With PBEsol, we obtain for the polar Pca2₁ phase of HfO2 with 6.25 cat.% Al and H on 3.12% of anion sites (stress-free, one quasi-random Hf30Al2O62H2 cell, uniform polarization reversal with the polar and spacer layers swapping roles) (remark: not checked against measurements) an energy of the switched state relative to the initial state, with the dopant sites unchanged of 33.9 meV per formula unit and a ferroelectric polarization Ps along c, half of the total reversal 2P_s of 48.3 μC cm⁻².
With r²SCAN+rVV10, we obtain for Ge-doped polar orthorhombic Hf0.75Zr0.25O2 (Pca2₁) with Ge on 3.12% of cation sites (stress-free, one quasi-random Hf23Zr8GeO64 cell, uniform polarization reversal with the polar and spacer layers swapping roles) (remark: not checked against measurements) an energy of the switched state relative to the initial state, with the dopant sites unchanged of -1.4 meV per formula unit and a ferroelectric polarization Ps along c, half of the total reversal 2P_s of 49.7 μC cm⁻².
Calculations on wurtzite Zn0.67Mg0.33O with Ca on 16.7% of the cation sites (stress-free, one quasi-random Zn24Mg16Ca8O48 cell, uniform polarization reversal through the layered hexagonal structure) with PBEsol (remark: not checked against measurements) yield an energy of the switched state relative to the initial state, with the dopant sites unchanged of -3.3 meV per formula unit and a ferroelectric polarization Ps along c, half of the total reversal 2P_s of 71.8 μC cm⁻².
With r²SCAN+rVV10, we obtain for Sr/Ta co-substituted Pca2₁ ZrO2 (Sr on 6.25% of cation sites, Ta on 12.5% of cation sites) (stress-free, one quasi-random Zr26Ta4Sr2O64 cell, uniform polarization reversal through the tetragonal structure) (remark: not checked against measurements; the tetragonal structure is distorted) an energy of the switched state relative to the initial state, with the dopant sites unchanged of -13.7 meV per formula unit and a ferroelectric polarization Ps along c, half of the total reversal 2P_s of 49.7 μC cm⁻².
With PBEsol, we obtain for polar orthorhombic (Pca21) ZrO2 with Si on 3.12% of the cation sites and Ce on 3.12% of the cation sites (stress-free, one quasi-random Zr30SiCeO64 cell, uniform polarization reversal through the tetragonal structure) (remark: not checked against measurements) an energy of the switched state relative to the initial state, with the dopant sites unchanged of -5.0 meV per formula unit and a ferroelectric polarization Ps along c, half of the total reversal 2P_s of 43.0 μC cm⁻².
With PBEsol, we obtain for vacancy-compensated Sr-doped Pca2₁ Hf0.5Zr0.5O2, Sr on 3.12% of cation sites and vacancies on 1.56% of O sites ((111) film at +2% biaxial strain, one quasi-random Zr16Hf15SrO63 cell, uniform polarization reversal with the polar and spacer layers swapping roles) (remark: not checked against measurements) an energy of the switched state relative to the initial state, with the dopant sites unchanged of 11.2 meV per formula unit and a ferroelectric polarization Ps along c, half of the total reversal 2P_s of 45.4 μC cm⁻².
Calculations on polar orthorhombic (Pca21) ZrO2 with Sc on 12.5% of the cation sites and W on 6.25% of the cation sites (stress-free, one quasi-random Zr26Sc4W2O64 cell, uniform polarization reversal with the polar and spacer layers swapping roles) with r2SCAN (remark: not checked against measurements) yield an energy of the switched state relative to the initial state, with the dopant sites unchanged of -5.3 meV per formula unit and a ferroelectric polarization Ps along c, half of the total reversal 2P_s of 46.1 μC cm⁻².
With PBEsol, we obtain for vacancy-compensated Ga-doped Pca2₁ ZrO2, Ga on 6.25% of cation sites and vacancies on 1.56% of O sites ((001) film at -2% biaxial strain, one quasi-random Zr30Ga2O63 cell, uniform polarization reversal with the polar and spacer layers swapping roles) (remark: not checked against measurements) an energy of the switched state relative to the initial state, with the dopant sites unchanged of 28.9 meV per formula unit and a ferroelectric polarization Ps along c, half of the total reversal 2P_s of 50.4 μC cm⁻².